Computed values

| crystal | symmetry | theory | magnetic moment [μ_B/atom] |
|---|---|---|---|
| SbOCl3 | I-43m | r2SCAN+D4 | 0.00 |
| Mo3Co2Be18 | Fd-3m, cubic | r²SCAN | 0.00 |